Computed values

formula	symmetry	system	method	modulus of rigidity (G) [GPa]	elastic modulus (E) [GPa]	experiment
Y₃VO₆	R3̄, rhombohedral	-	r²SCAN+U	26	73	-
BaZn2F6	P-31m	-	DFT-r2SCAN	22	59	-
CaTiO₃	R3̄, rhombohedral	NM calculation	DFT-r2SCAN	65.9	173	CaTiO3 (perovskite, Pnma): shear modulus = 104 GPa (isotropic aggregate)
cubic antiperovskite Na₃OCl	-	-	DFT-r2SCAN	26	63	-
Mn2Pd5Zn	Pbam	-	DFT-r2SCAN	60	160	-
Lu₂BeSi	P2₁/m, monoclinic	-	DFT-r2SCAN	61.9	149	-
SrZrSi₂O₇	P2₁/c, monoclinic	-	DFT-r2SCAN	54	139	-
Fe₆Zn₅	C2/m, monoclinic	-	DFT-r2SCAN	50	131	-
Cs₂TlF₆	Fm3̄m, cubic	-	DFT-r2SCAN	4	11	-
Au2TiAl	Fm-3m	-	OFR2	24	70	-
InAl₂P₃	Cc, monoclinic	-	DFT-r2SCAN	45	115	-
CrVO₄	Cmmm, orthorhombic	-	r²SCAN+U	107	279	-